Computed values

At the r²SCAN+rVV10 level, Ba6Zn7F26 (space group C2/m) shows a theoretical band gap of 5.29 eV.